interstitial hydrogen close to the interface of o-Hf0.5Zr0.5O2(100) with amorphous SiO2, d = 2.7 Å from interface 2 into a-SiO2, bonding: 1 O (q = +1), 1 Si + 1 Zr (q = -1) by TASK (remark: one site in one model; its depth differs with its charge; the same calculation in HSE06 missed its lab check) -> transition level above valence band of orthorhombic Hf0.5Zr0.5O2 (+1/-1) 4.09 eV